Simulation summary

Task: estimate the DFT (r2SCAN) result for Rh₅Pd (space group P4/mmm) (remark: metallic, and in good metals electrons carry most of the heat).
Answer: κ_e (Wiedemann–Franz, 300 K) 86 W/(m K), B/G ratio 1.97, speed of longitudinal sound waves 5.97 km/s, transverse wave speed c_T 3.28 km/s, average speed of sound 3.66 km/s, T_Debye 453 K and glass limit of κ_lat 1.2 W/(m K)

Q: What does DFT (r2SCAN) give for MgCu2-type ScNi₂ (remark: metallic, and in good metals electrons carry most of the heat)?
A: The κ_e (Wiedemann–Franz, 300 K) is 27 W/(m K), the B/G ratio is 2.32, the speed of longitudinal sound waves is 6.05 km/s, the transverse wave speed c_T is 3.17 km/s, the average speed of sound is 3.54 km/s, the T_Debye is 444 K and the glass limit of κ_lat is 1.2 W/(m K).

Task: estimate the DFT (r2SCAN) result for HfCuAuIn (space group F4̄3m) (remark: metallic, and in good metals electrons carry most of the heat).
Answer: κ_e (Wiedemann–Franz, 300 K) 33 W/(m K), B/G ratio 4.05, speed of longitudinal sound waves 3.80 km/s, transverse wave speed c_T 1.64 km/s, average speed of sound 1.85 km/s, T_Debye 211 K and glass limit of κ_lat 0.58 W/(m K)

Q: What does DFT (r2SCAN) give for LiZnGe (space group P6̄m2) (remark: metallic, and in good metals electrons carry most of the heat)?
A: The κ_e (Wiedemann–Franz, 300 K) is 40 W/(m K), the B/G ratio is 1.53, the speed of longitudinal sound waves is 4.71 km/s, the transverse wave speed c_T is 2.79 km/s, the average speed of sound is 3.09 km/s, the T_Debye is 364 K and the glass limit of κ_lat is 0.90 W/(m K).

Task: estimate the DFT (r2SCAN) result for ScGeTe (space group P4/nmm) (remark: metallic, and in good metals electrons carry most of the heat).
Answer: PBEsol Wiedemann-Franz electronic thermal conductivity κ_el at 300 K 28 W/(m K), B/G ratio 1.59, speed of longitudinal sound waves 4.47 km/s, transverse wave speed c_T 2.62 km/s, average speed of sound 2.90 km/s, T_Debye 307 K and glass limit of κ_lat 0.68 W/(m K)

Task: estimate the DFT (r2SCAN) result for Sc2TaC2 (space group C2/c) (remark: metallic, and in good metals electrons carry most of the heat).
Answer: κ_e (Wiedemann–Franz, 300 K) 27 W/(m K), B/G ratio 1.31, speed of longitudinal sound waves 6.69 km/s, transverse wave speed c_T 4.11 km/s, average speed of sound 4.54 km/s, T_Debye 553 K and glass limit of κ_lat 1.4 W/(m K)

Task: estimate the DFT (r2SCAN) result for DyGa₂ (space group P6/mmm) (remark: metallic, and in good metals electrons carry most of the heat).
Answer: κ_e (Wiedemann–Franz, 300 K) 25 W/(m K), B/G ratio 1.32, speed of longitudinal sound waves 4.56 km/s, transverse wave speed c_T 2.80 km/s, average speed of sound 3.09 km/s, T_Debye 336 K and glass limit of κ_lat 0.75 W/(m K)

Task: estimate the r2SCAN+rVV10 result for BaLaPd2Sb2 (space group P-3m1) (remark: metallic, and in good metals electrons carry most of the heat).
Answer: electronic thermal conductivity at 300 K from the Wiedemann–Franz law (r2SCAN) 28 W/(m K), B/G ratio 2.45, speed of longitudinal sound waves 3.86 km/s, transverse wave speed c_T 1.98 km/s, average speed of sound 2.22 km/s, T_Debye 219 K and glass limit of κ_lat 0.48 W/(m K)

Task: estimate the DFT (r2SCAN) result for BaCu₂As₂ (space group I4/mmm) (remark: metallic, and in good metals electrons carry most of the heat).
Answer: κ_e (Wiedemann–Franz, 300 K) 15 W/(m K), B/G ratio 2.15, speed of longitudinal sound waves 3.93 km/s, transverse wave speed c_T 2.10 km/s, average speed of sound 2.35 km/s, T_Debye 254 K and glass limit of κ_lat 0.60 W/(m K)

Q: What does DFT (r2SCAN) give for Ta₄CN (space group C2/m) (remark: metallic, and in good metals electrons carry most of the heat)?
A: The κ_e (Wiedemann–Franz, 300 K) is 44 W/(m K), the B/G ratio is 2.01, the speed of longitudinal sound waves is 5.53 km/s, the transverse wave speed c_T is 3.02 km/s, the average speed of sound is 3.37 km/s, the T_Debye is 421 K and the glass limit of κ_lat is 1.1 W/(m K).

Q: What does DFT (r2SCAN) give for Ca2IrZn6 (space group P-3m1) (remark: metallic, and in good metals electrons carry most of the heat)?
A: The κ_e (Wiedemann–Franz, 300 K) is 36 W/(m K), the B/G ratio is 2.76, the speed of longitudinal sound waves is 4.03 km/s, the transverse wave speed c_T is 1.99 km/s, the average speed of sound is 2.24 km/s, the T_Debye is 255 K and the glass limit of κ_lat is 0.66 W/(m K).

Q: What does DFT (r2SCAN) give for Sc₂HfPd (space group P4/mmm) (remark: metallic, and in good metals electrons carry most of the heat)?
A: The κ_e (Wiedemann–Franz, 300 K) is 12 W/(m K), the B/G ratio is 2.35, the speed of longitudinal sound waves is 4.37 km/s, the transverse wave speed c_T is 2.27 km/s, the average speed of sound is 2.55 km/s, the T_Debye is 277 K and the glass limit of κ_lat is 0.66 W/(m K).